Calculations on the gas-phase abstraction WH2Cp2 + CH3 → WHCp2 + CH4 with transition-state theory with Eckart tunneling on ωB97M-V//ωB97X-D3(BJ) (remark: not checked against measurements; strong spin-orbit coupling is left out) yield a log₁₀ reaction probability per collision (100 °C, high-pressure limit) of -4.6, a log₁₀ reaction probability per collision (200 °C, high-pressure limit) of -4.3, a log₁₀ reaction probability per collision (300 °C, high-pressure limit) of -4.0 and a log₁₀ reaction probability per collision (400 °C, high-pressure limit) of -3.9.

With transition-state theory with Eckart tunneling on ωB97M-V//ωB97X-D3(BJ), we obtain for the gas-phase reaction HfCpCl3 + cyclo[NHSiH2NHSiH2] → Hf(cyclo[NSiH2NHSiH2])CpCl2 + HCl (second reactant: a molecular model of a silazane ring of two Si; surface modeled: silicon nitride) (remark: not checked against measurements; a structure keeps a stray imaginary mode; a lower saddle may exist) a log₁₀ reaction probability per collision (100 °C, high-pressure limit) of -13.5, a log₁₀ reaction probability per collision (200 °C, high-pressure limit) of -12.0, a log₁₀ reaction probability per collision (300 °C, high-pressure limit) of -11.1 and a log₁₀ reaction probability per collision (400 °C, high-pressure limit) of -10.4.

Calculations on the reaction O-H* + Ta(NtBu)(NMe2)3 → O-Ta(NtBu)(NMe2)2* + HNMe2 (Ta(NtBu)(NMe2)3 = (tert-butylimido)tris(dimethylamido)tantalum) on model SiOCH: methylated a-SiO2, 2.8 Si-CH3 nm⁻², 1.4 OH nm⁻² (1.45 nm² supercell, gas pressure 10 Pa) with transition-state theory on rev-vdW-DF2//r2SCAN+rVV10 (remark: this method missed its lab check on sticking probabilities; an upper limit; no saddle was found; one patch of a glass that a learned potential made; the slab may have a lower form) yield a log10 of the reaction probability per surface collision at 250 °C of 0.0.

With transition-state theory with Eckart tunneling on ωB97M-V//ωB97X-D3(BJ), we obtain for the gas-phase reaction Hf(CH3O)(MeCp)2(CH3) + cyclo[NHSiH2NHSiH2] → Hf(cyclo[NSiH2NHSiH2])(MeCp)2(CH3) + CH3OH (second reactant: a molecular model of a silazane ring of two Si; surface modeled: silicon nitride) (remark: not checked against measurements; a structure keeps a stray imaginary mode; part of the path wasn't followed, so the barrier may be higher) a log₁₀ reaction probability per collision (100 °C, high-pressure limit) of -13.7, a log₁₀ reaction probability per collision (200 °C, high-pressure limit) of -12.4, a log₁₀ reaction probability per collision (300 °C, high-pressure limit) of -11.5 and a log₁₀ reaction probability per collision (400 °C, high-pressure limit) of -10.9.

Calculations on the gas-phase ligand exchange TaBr5 + Si2H6 → TaHBr4 + SiH3SiH2Br with transition-state theory with Eckart tunneling on ωB97M-V//ωB97X-D3(BJ) (remark: not checked against measurements) yield a log₁₀ reaction probability per collision (100 °C, high-pressure limit) of -14.5, a log₁₀ reaction probability per collision (200 °C, high-pressure limit) of -12.5, a log₁₀ reaction probability per collision (300 °C, high-pressure limit) of -11.2 and a log₁₀ reaction probability per collision (400 °C, high-pressure limit) of -10.3.

Calculations on the gas-phase ligand exchange TiI4 + Al(N(CH3)2)3 → Ti(N(CH3)2)I3 + Al(N(CH3)2)2I with transition-state theory with Eckart tunneling on ωB97M-V//ωB97X-D3(BJ) (remark: not checked against measurements; part of the path wasn't followed, so the barrier may be higher; overstated, as the saddle lies below the reactants) yield a log₁₀ reaction probability per collision (100 °C, high-pressure limit) of -3.9, a log₁₀ reaction probability per collision (200 °C, high-pressure limit) of -4.4, a log₁₀ reaction probability per collision (300 °C, high-pressure limit) of -4.7 and a log₁₀ reaction probability per collision (400 °C, high-pressure limit) of -4.9.

Calculations on the silylation channel of the gas-phase AlH(CH3)2 + Si2Cl6 reaction leading to AlH(SiCl3)(CH3) + SiCl3CH3 with transition-state theory with Eckart tunneling on ωB97M-V//ωB97X-D3(BJ) (remark: not checked against measurements) yield a log₁₀ reaction probability per collision (100 °C, high-pressure limit) of -19.6, a log₁₀ reaction probability per collision (200 °C, high-pressure limit) of -16.8, a log₁₀ reaction probability per collision (300 °C, high-pressure limit) of -15.0 and a log₁₀ reaction probability per collision (400 °C, high-pressure limit) of -13.6.

With transition-state theory on rev-vdW-DF2//r2SCAN+rVV10, we obtain for the reaction O-H* + Hf(NMe2)4 → O-Hf(NMe2)3* + HNMe2 (Hf(NMe2)4 = tetrakis(dimethylamido)hafnium) at a full inhibitor layer of butanethiol (bound by BuSH + OH* → C4H9S* + H2O; 3.3 per nm²) on a-HfO2 (6.7 OH/nm²) (1.19 nm² supercell, gas pressure 10 Pa) (remark: not checked against measurements; no saddle was found; one patch of a glass that a learned potential made; the products lie above the transition state; with estimated vibrations) a log10 of the reaction probability per surface collision at 250 °C of -9.6.

Calculations on the reaction Ru(PhEt)(Et-chd) → Ru(PhEt)* + Et-chd* (Ru(PhEt)(Et-chd) = (1-ethyl-1,4-cyclohexadiene)(ethylbenzene)ruthenium) at a full inhibitor layer of trimethoxy(propyl)silane (bound by Si(nPr)(OMe)3 → SiC6H15O3* + ½ H2; 1.9 per nm²), less one molecule per cell, on bare (0001) face of ruthenium (1.57 nm² supercell, gas pressure 10 Pa) with transition-state theory on r2SCAN+rVV10 (remark: not checked against measurements; an upper limit; with estimated vibrations) yield a log10 of the reaction probability per surface collision at 250 °C of 0.0.

Calculations on the reaction [C4H10O3Si]H* + HfCl4 → [C4H10O3Si]HfCl3* + HCl at a full inhibitor layer of butyltrihydroxysilane (bound by Si(nBu)(OH)3 + NH2* → SiC4H11O3* + NH3; 3.4 per nm²), less one molecule per cell, on amorphous Si3N4 with 4.3 NH2 and 4.3 NH per nm² (1.16 nm² cell, gas at 10 Pa) with transition-state theory on r2SCAN+rVV10 (remark: not checked against measurements; its edge-sharing tetrahedra may be unusually reactive; no saddle was found; one patch of a glass that a learned potential made; the products lie above the transition state; the reference layer relaxed to a lower form; the slab has a lower form; with estimated vibrations) yield a log10 of the reaction probability per surface collision at 250 °C of 0.0.

Calculations on the reaction [C4H9S]* + Mo(MeCp)(CO)2(NO) → [C4H9S]Mo(MeCp)(CO)(NO)* + CO (Mo(MeCp)(CO)2(NO) = dicarbonyl(methylcyclopentadienyl)(nitrosyl)molybdenum) at a full inhibitor layer of butanethiol (bound by BuSH → C4H9S* + ½ H2; 5.6 per nm²) on bare TiN(100) (1.78 nm² cell, gas at 10 Pa) with transition-state theory on optB88-vdW//r2SCAN+rVV10 (remark: not checked against measurements; from a constrained structure, not a true saddle; the reference layer relaxed to a lower form; with estimated vibrations) yield a log10 of the reaction probability per surface collision at 250 °C of -44.8.

With transition-state theory on rev-vdW-DF2//r2SCAN+rVV10, we obtain for the reaction AlHMe2 → AlMe2* + H* (AlHMe2 = hydridodimethylaluminium) on bare (111) face of copper (0.88 nm² supercell, gas pressure 10 Pa) (remark: this method missed its lab check on sticking probabilities; no saddle was found) a log10 of the reaction probability per surface collision at 250 °C of 0.0.

With transition-state theory with Eckart tunneling on ωB97M-V//ωB97X-D3(BJ), we obtain for the gas-phase reaction Al(CH3CH(CH3)O)(CH3)2 + cyclo[OSiH2OSiH2OSiH2OSiH2] → Al(OSiH2OSiH2OSiH2OSiH2CH3)(CH3CH(CH3)O)(CH3) (second reactant: a molecular model of a siloxane ring of four Si; surface modeled: silica) (remark: not checked against measurements) a log₁₀ reaction probability per collision (100 °C, high-pressure limit) of -12.1, a log₁₀ reaction probability per collision (200 °C, high-pressure limit) of -11.3, a log₁₀ reaction probability per collision (300 °C, high-pressure limit) of -10.8 and a log₁₀ reaction probability per collision (400 °C, high-pressure limit) of -10.3.

Calculations on the silylation channel of the gas-phase TaF5 + Si2H6 reaction leading to Ta(SiH3)F4 + SiH3F with transition-state theory with Eckart tunneling on ωB97M-V//ωB97X-D3(BJ) (remark: not checked against measurements) yield a log₁₀ reaction probability per collision (100 °C, high-pressure limit) of -20.1, a log₁₀ reaction probability per collision (200 °C, high-pressure limit) of -17.0, a log₁₀ reaction probability per collision (300 °C, high-pressure limit) of -14.9 and a log₁₀ reaction probability per collision (400 °C, high-pressure limit) of -13.4.

With transition-state theory with Eckart tunneling on ωB97M-V//ωB97X-D3(BJ), we obtain for the gas-phase reaction between SiH2Cl2 and atomic H yielding SiH2Cl and HCl by abstraction (remark: part of the path wasn't followed, so the barrier may be higher) a log₁₀ reaction probability per collision (100 °C, high-pressure limit) of -9.9, a log₁₀ reaction probability per collision (200 °C, high-pressure limit) of -8.2, a log₁₀ reaction probability per collision (300 °C, high-pressure limit) of -7.1 and a log₁₀ reaction probability per collision (400 °C, high-pressure limit) of -6.3.

With transition-state theory with Eckart tunneling on ωB97M-V//ωB97X-D3(BJ), we obtain for the gas-phase ligand exchange MoO2Cl2 + SiH2I2 → MoO2ClI + SiH2ClI (remark: not checked against measurements) a log₁₀ reaction probability per collision (100 °C, high-pressure limit) of -19.2, a log₁₀ reaction probability per collision (200 °C, high-pressure limit) of -16.4, a log₁₀ reaction probability per collision (300 °C, high-pressure limit) of -14.5 and a log₁₀ reaction probability per collision (400 °C, high-pressure limit) of -13.2.

Calculations on the gas-phase ligand exchange Ir(acac)(cod) + Si2H6 → IrH(cod) + CH3C(O)CHC(CH3)OSiH2SiH3 (acac: acetylacetonate, cod: 1,5-cyclooctadiene) with transition-state theory with Eckart tunneling on ωB97M-V//ωB97X-D3(BJ) (remark: not checked against measurements) yield a log₁₀ reaction probability per collision (100 °C, high-pressure limit) of -20.2, a log₁₀ reaction probability per collision (200 °C, high-pressure limit) of -15.5, a log₁₀ reaction probability per collision (300 °C, high-pressure limit) of -13.0 and a log₁₀ reaction probability per collision (400 °C, high-pressure limit) of -11.8.

With transition-state theory with Eckart tunneling on ωB97M-V//ωB97X-D3(BJ), we obtain for the gas-phase reaction SiCl3(CH2CH2CH3) + SiH3NHSiH3 → SiCl2(N(SiH3)2)(CH2CH2CH3) + HCl (second reactant: a molecular model of an imide bridge; surface modeled: silicon nitride) (remark: not checked against measurements; part of the path wasn't followed, so the barrier may be higher) a log₁₀ reaction probability per collision (100 °C, high-pressure limit) of -17.5, a log₁₀ reaction probability per collision (200 °C, high-pressure limit) of -15.3, a log₁₀ reaction probability per collision (300 °C, high-pressure limit) of -13.9 and a log₁₀ reaction probability per collision (400 °C, high-pressure limit) of -12.8.

Calculations on the gas-phase insertion SiBr4 + SiCl2 → SiBr3SiBrCl2 with transition-state theory with Eckart tunneling on ωB97M-V//ωB97X-D3(BJ) (remark: this method missed its lab check on rates; may be far slower at low pressure) yield a log₁₀ reaction probability per collision (100 °C, high-pressure limit) of -11.9, a log₁₀ reaction probability per collision (200 °C, high-pressure limit) of -10.6, a log₁₀ reaction probability per collision (300 °C, high-pressure limit) of -9.7 and a log₁₀ reaction probability per collision (400 °C, high-pressure limit) of -9.0.

Calculations on the vapor-phase ligand metathesis of SiH2Cl2 with Al(C2H5)3 giving SiHCl2CH2CH3 and AlH(C2H5)2 with transition-state theory with Eckart tunneling on ωB97M-V//ωB97X-D3(BJ) (remark: not checked against measurements) yield a log₁₀ reaction probability per collision (100 °C, high-pressure limit) of -15.1, a log₁₀ reaction probability per collision (200 °C, high-pressure limit) of -13.3, a log₁₀ reaction probability per collision (300 °C, high-pressure limit) of -12.1 and a log₁₀ reaction probability per collision (400 °C, high-pressure limit) of -11.2.

With transition-state theory with Eckart tunneling on ωB97M-V//ωB97X-D3(BJ), we obtain for the gas-phase reaction CH3CH2SH + cyclo[OSiH2OSiH2OSiH2OSiH2] → CH3CH2SSiH2OSiH2OSiH2OSiH2OH (second reactant: a molecular model of a siloxane ring of four Si; surface modeled: silica) (remark: not checked against measurements) a log₁₀ reaction probability per collision (100 °C, high-pressure limit) of -24.8, a log₁₀ reaction probability per collision (200 °C, high-pressure limit) of -21.0, a log₁₀ reaction probability per collision (300 °C, high-pressure limit) of -18.4 and a log₁₀ reaction probability per collision (400 °C, high-pressure limit) of -16.6.

Calculations on the gas-phase reaction Hf(N(CH3)2)4 + cyclo[NHSiH2NHSiH2] → Hf(cyclo[NSiH2NHSiH2])(N(CH3)2)3 + HN(CH3)2 (second reactant: a molecular model of a silazane ring of two Si; surface modeled: silicon nitride) with transition-state theory with Eckart tunneling on ωB97M-V//ωB97X-D3(BJ) (remark: not checked against measurements; a structure keeps a stray imaginary mode; overstated, as the saddle lies below the reactants) yield a log₁₀ reaction probability per collision (100 °C, high-pressure limit) of -5.6, a log₁₀ reaction probability per collision (200 °C, high-pressure limit) of -5.7, a log₁₀ reaction probability per collision (300 °C, high-pressure limit) of -5.8 and a log₁₀ reaction probability per collision (400 °C, high-pressure limit) of -5.8.

With transition-state theory with Eckart tunneling on ωB97M-V//ωB97X-D3(BJ), we obtain for the vapor-phase ligand metathesis of WCl6 with SiH2I2 giving WCl5I and SiH2ClI (remark: not checked against measurements) a log₁₀ reaction probability per collision (100 °C, high-pressure limit) of -24.8, a log₁₀ reaction probability per collision (200 °C, high-pressure limit) of -20.8, a log₁₀ reaction probability per collision (300 °C, high-pressure limit) of -18.1 and a log₁₀ reaction probability per collision (400 °C, high-pressure limit) of -16.2.

Calculations on the silylation channel of the gas-phase Pt(CH2CHCH2)2 + SiH4 reaction leading to Pt(CH2CHCH2)(SiH3) + CH3CHCH2 with transition-state theory with Eckart tunneling on ωB97M-V//ωB97X-D3(BJ) (remark: not checked against measurements; part of the path wasn't followed, so the barrier may be higher; the pair may be trapped as a complex) yield a log₁₀ reaction probability per collision (100 °C, high-pressure limit) of -8.7, a log₁₀ reaction probability per collision (200 °C, high-pressure limit) of -7.4, a log₁₀ reaction probability per collision (300 °C, high-pressure limit) of -6.6 and a log₁₀ reaction probability per collision (400 °C, high-pressure limit) of -6.0.